Calculated properties

r2SCAN+rVV10 predicts that antipolar orthorhombic (Pbca) HfO2 with S on 1.56% of the anion sites (stress-free, Hf32O63S cell) has an average effective coordination number of Hf of 6.8, a mean Hf bond length of 2.139 Å, an average effective coordination number of O of 3.5, a mean O bond length of 2.135 Å, an average effective coordination number of S of 3.2 and a mean S bond length of 2.421 Å.

HSE06 on r2SCAN+rVV10 geometries gives Sc- and H-doped o-ZrO$_{2}$ (Pca2₁), Sc on 6.25% of cation sites and H on 3.12% of anion sites (stress-free, one quasi-random Zr30Sc2O62H2 cell, uniform polarization reversal with the polar and spacer layers swapping roles) (remark: not checked against measurements; the band's highest image may be no saddle; may be too low, as this method's own top may lie elsewhere; another path to the same state is lower) a polarization reversal barrier of 58.4 meV per formula unit.

LAK on r2SCAN geometries predicts that an O atom (bonded to 1 In and 2 Ga; 3.99 Å from the defect) at interstitial H (charge -1; as H on metal; nearest metals Ga at 1.6 Å, Ga at 1.9 Å, Ga at 2.6 Å, Ga at 2.9 Å and Ga at 3.0 Å) in amorphous In-Ga-O with In:Ga = 1:5 (remark: such values missed their lab check; a learned potential made the glass; usually not the lowest form at this charge) has a C_Q (e²qQ/h) of ¹⁷O of 4.10 MHz.

PBEsol predicts that N segregant at the Σ11 (113)[11̄0] STGB in fcc Au (one solute atom per 0.71 nm²) (remark: only its sign in r2SCAN was checked against measurements) has a change in ideal work of separation per segregant atom, Rice-Wang thermodynamic model, segregant at its most favourable site on either fracture surface (negative if embrittling) of -0.78 eV.

r2SCAN+rVV10 gives the reaction Si-N-H* + Si2Cl6 → Si-N-Si(SiCl3)Cl2* + HCl (next cycle's ligand exchange; following N-H* + SiCl4 → N-SiCl3* + HCl and then N-SiCl3* + NH3 → N-SiCl2(NH2)* + HCl and then N-SiCl2(NH2)* + NH3 → N-SiCl(NH2)2* + HCl and then N-SiCl(NH2)2* + NH3 → N-Si(NH2)3* + HCl; the grafted Si is bonded to one NH of the surface; SiCl3 = trichlorosilyl) on β-Si$_{3}$N$_{4}$(0001) surface with 6.0 NH$_{2}$/nm² and 6.0 NH/nm² (1.50 nm² cell) a theoretical band gap of the thin slab before the reaction step (surface states included) of 3.65 eV and a theoretical E$_{LUMO}$ − E$_{HOMO}$ of the thin slab in the TS configuration (surface states counted) of 3.34 eV.

r2SCAN gives Ti lattice diffusion in face-centred cubic Rh (remark: this method missed its lab check) a Q (formation + migration) of 3.72 eV.

r2SCAN predicts that an O atom (bonded to 3 In and 1 Ga; 3.28 Å from the defect) at an O vacancy (charge +2; the missing O was bonded to 2 In and 1 Zn; nearest metals Zn at 2.2 Å, In at 2.3 Å, In at 2.9 Å, Ga at 3.0 Å and In at 3.6 Å) in amorphous indium gallium zinc oxide with an atomic ratio of In:Ga:Zn = 10:1:1 (remark: not checked against measurements; a learned potential made the glass; without the cell's charged background, about 0.2 eV higher per unit of positive charge; with the core hole its sign may differ) has an O 1s XPS binding energy shift (initial-state approximation) referenced to the mean of all O sites in the defect-free film of -0.10 eV and a ΔE$_{B}$(O 1s, initial state) with respect to the same site in the defect-free cell of -0.04 eV.

RPBE on rescaled r2SCAN geometries gives a freestanding 0.44 nm (10$\bar{1}$0) film of trigonal Pd$_{2}$Al$_{3}$ (space group P$\bar{3}$m1) (4 atomic layers, both faces Al-terminated, 300 K, current along [1-210]) (remark: not checked against measurements) a width-normalised ballistic conductance for a chemical potential shift of -0.2 eV of 2.89 G₀/nm, a width-normalised ballistic conductance for a chemical potential shift of -0.1 eV of 2.25 G₀/nm, a width-normalised ballistic conductance for a chemical potential shift of +0.1 eV of 4.43 G₀/nm and a width-normalised ballistic conductance for a chemical potential shift of +0.2 eV of 4.55 G₀/nm.

r2SCAN+rVV10 predicts that a single Ti atom adsorbed on Cu(110) at a biaxial strain of −3% (remark: the adatom is metastable, as it's lower once it enters or rearranges the surface) has an energy change on exchange with a surface atom of -0.150 eV.

r2SCAN+rVV10 gives the reaction O-InEt2* + O3 → O-InEt(OOOEt)* (oxidant's insertion; following O-H* + InEt3 → O-InEt2* + C2H6; the grafted In is bonded to one O and one OH of the surface) on α-cristobalite SiO$_{2}$(101) with 4.9 Q3 silanols (single Si-OH) per nm² (1.63 nm² cell) a zero-point vibrational energy (ZPVE) correction to the reaction energy of the product relative to the separated reactants of 0.14 eV.

transition-state theory on RPBE with r2SCAN+rVV10's prefactor predicts that a single Zr adatom on Ag(100) (remark: the same calculation in r2SCAN+rVV10 missed its lab check on barriers) has a rate constant k$_{hop}$(25 °C) per path, easiest direction of 410 s⁻¹, a rate constant k$_{hop}$(100 °C) per path, easiest direction of 40000 s⁻¹, a rate constant k$_{hop}$(250 °C) per path, easiest direction of 7.3e+06 s⁻¹ and a rate constant k$_{hop}$(400 °C) per path, easiest direction of 1.3e+08 s⁻¹.

r2SCAN gives a B atom occupying a C lattice site adjacent to a S atom occupying a C lattice site in 4H-SiC (4H polytype, charge -1, on the C site with 4 Si at 1.88 to 1.90 Å and the C site with 4 Si at 1.89 Å) (remark: such values missed their lab check) an initial-state shift in C 1s core-electron binding energy (ΔCEBE) from its perfect-crystal value, for a single atom 3.4 Å from the defect center of -0.36 eV, an initial-state shift in C 1s core-electron binding energy (ΔCEBE) from its perfect-crystal value, for a single atom 3.9 Å from the defect center of -0.04 eV, a mean initial-state C 1s binding energy shift of 3 atoms at 4.1 Å from the defect centre, relative to the pristine crystal of -0.38 eV, an initial-state shift in C 1s core-electron binding energy (ΔCEBE) from its perfect-crystal value, for a single atom 4.5 Å from the defect center of -0.39 eV, an initial-state shift in C 1s core-electron binding energy (ΔCEBE) from its perfect-crystal value, for a single atom 4.7 Å from the defect center of -0.35 eV and an initial-state shift in C 1s core-electron binding energy (ΔCEBE) from its perfect-crystal value, for a single atom 5.6 Å from the defect center of -0.45 eV.

r2SCAN predicts that one impact of a neutral 25 eV Ar atom on Si(111), with one Cl on each top Si atom (incident along the normal, on a line that passes 1.72 Å from Cl 2.1 Å above the top and 1.72 Å from Si at the top, slab at 0 K, at the moment of the greatest force on the projectile) (remark: not checked against measurements; one trajectory, not a mean) has a potential energy V (zero for the slab at rest with the projectile far away) of 13.15 eV.

HISS gives O interstitial in amorphous In-Ga-Zn-O (In:Ga:Zn = 2:1:2) (at a site where it rests at charge 0 as a peroxide ion, with O bonded to Zn at 2.10 Å, In at 2.20 Å, In at 2.23 Å, and O bonded to In at 2.30 Å, In at 2.41 Å, In at 2.44 Å) (remark: a learned potential made the glass; not checked against measurements, and a related check on crystals missed; a single hole may be bound too weakly; one site in one model) a U_eff of -1.49 eV.

HSE06 gives an Al atom occupying a Ga lattice site adjacent to a Li atom occupying a Ga lattice site in GaN (charge 0, spin 1, about C1 symmetry, nucleus: Ga with 4 N at 1.93 to 1.95 Å, 1.95 Å from the atom with the most spin, the lower in isotropic coupling's size of 2 such) (remark: the isotropic part lacks core polarization) an A$_{iso}$(⁶⁹Ga) of -50.0 MHz and a dipolar hyperfine coupling T(⁶⁹Ga) (A∥ = A$_{iso}$ + 2T) of -0.64 MHz.

rev-vdW-DF2//r2SCAN+rVV10 gives the ligand transfer F* + TaCl5 → Cl* + TaFCl4, which hands Cl to a top La atom (originally bonded to 9 F) on LaF$_{3}$(0001) facet (1.33 nm² cell) (remark: not checked against measurements; other bonds change too) an initial-state adsorption energy E$_{ads}$ (negative values indicate binding) of -1.53 eV, an overall reaction energy, separated reactants to separated products of -0.38 eV, an E(adsorbed products) − E(separated reactants) of -1.99 eV and an E$_{des}$(product) of 1.61 eV.

ωB97M-V/C-PCM//B3LYP-D4 predicts that the aqueous cleavage of the Si-Cl bond of Si(SiH3)3-Cl (a cluster model of silicon after a halogen's etch) by water (1 further explicit water, in pure water, direct path with no adduct) (remark: this method missed its lab check; no saddle was found, so a constrained structure stands in for it) has a ΔG(separated reactants → TS, 25 °C) for concerted Si–O formation, Si–Cl cleavage and H transfer of 82.7 kJ mol⁻¹.

TASK predicts that interstitial oxygen close to the interface of o-Hf$_{0.5}$Zr$_{0.5}$O$_{2}$(100) with amorphous SiO$_{2}$ (0.4 Å into the orthorhombic Hf0.5Zr0.5O2 from interface 2, bonded to 1 Hf + 1 Si + 1 Zr at charge +2, bonded to 1 Hf + 1 Si + 1 Zr at charge -2) (remark: one site in one model; shallow levels aren't counted; its rebonding leaves an atom further out short of a bond; the defect moves or rebonds away from this site; its depth differs with its charge) has a lowest-formation-energy charge state at the VBM of orthorhombic Hf$_{0.5}$Zr$_{0.5}$O$_{2}$ of 2 e and a most stable charge state for E$_{F}$ at the conduction band minimum of orthorhombic Hf$_{0.5}$Zr$_{0.5}$O$_{2}$ of -2 e.

CCSD(T) with measured sublimation enthalpies and rev-vdW-DF2's formation energy of the solid gives the overall reaction RhF$_{6}$(g) + Al(CH$_{3}$)$_{3}$(g) + 3H$_{2}$(g) = RhAl(s) + 3CH$_{3}$(g) + 6HF(g) a ΔH$_{rxn}$(298 K) of -7.79 eV.

transition-state theory with Eckart tunneling on ωB97M-V//ωB97X-D3(BJ) gives the protolytic ligand substitution of RuF₅(g) with CH₃CH(CH₃)OH(g) that produces Ru(CH₃CH(CH₃)O)F₄(g) and releases HF(g) (remark: this method missed its lab check on rates; in ωB97M-V at 300 °C it's limited by collisions, so only an upper bound; overstated, as the saddle lies below the reactants) a common logarithm of the limiting high-pressure reaction probability per collision at 100 °C of 0.0, a common logarithm of the limiting high-pressure reaction probability per collision at 200 °C of 0.0, a common logarithm of the limiting high-pressure reaction probability per collision at 300 °C of 0.0 and a common logarithm of the limiting high-pressure reaction probability per collision at 400 °C of 0.0.

HSE06 on r2SCAN geometries predicts that an O atom (bonded to 3 Ga; 2.69 Å from the defect) at an O vacancy holding one H (charge -1; as H on metal; the missing O was bonded to 2 Ga and 1 Zn; nearest metals Ga at 1.4 Å, Ga at 2.1 Å, Zn at 2.6 Å, Ga at 2.9 Å and Ga at 3.1 Å) in amorphous indium gallium zinc oxide with an atomic ratio of In:Ga:Zn = 1:2:1 (remark: such values missed their lab check; a learned potential made the glass; it may ionize in a larger cell; metals trap two of the electrons, and in HSE06 such forms are almost never as stable as charge +1) has a C_Q (e²qQ/h) of ¹⁷O of 6.43 MHz.

ωB97M-V/C-PCM//B3LYP-D4 predicts that the attack by water, facilitated by aqueous H$_{2}$PO$_{4}$⁻, that cleaves the Si–N linkage of a Si(OH)$_{3}$-NH$_{2}$ cluster representing silicon nitride (3 further explicit waters, etchant at 1 mol/L, an alternative to the lowest path found, associative path) (remark: this method missed its lab check; ωB97M-V's Si-N barriers are far below those from measured etch rates) has a Gibbs free energy of activation ΔG‡ at 25 °C for the greatest climb from the reactants or any previously reached minimum of 40.4 kJ mol⁻¹.

HISS predicts that N on O's site in monoclinic ZrO2 (space group P21/c) (on the O site with 3 Zr neighbours at a mean 2.09 Å, net spin 1 μB at charge +2 and 0 μB at charge +1, in a metastable form at charge +1) (remark: it has rearranged away from the named sites; one charge is never the lowest (negative U); the host also self-traps holes; such values missed their lab check) has a vertical emission energy for radiative capture of a hole by the defect in charge state +1 of 0.99 eV and a vertical photoionization energy for hole emission from charge state +2 of 4.18 eV.

r2SCAN ΔSCF predicts that a Lu atom occupying a Hf lattice site adjacent to a S atom occupying an O lattice site in monoclinic HfO$_{2}$ (charge +3, on the O site with 3 Hf at 2.04 to 2.14 Å, atom: S with 2 O at 1.58 to 1.61 Å, 3 Hf at 2.44 to 3.08 Å and 1 Lu at 2.79 Å, part of the defect) (remark: such values missed their lab check, which had only other elements) has a S 2p BE shift referenced to the sulfur-on-oxygen defect with charge 0 of 6.13 eV, a S 2p BE shift due to initial-state effects, relative to the S-on-O defect at q = 0 of 5.85 eV and a final-state contribution to the S 2p core-level shift relative to S on the O site in charge state 0 of 0.28 eV.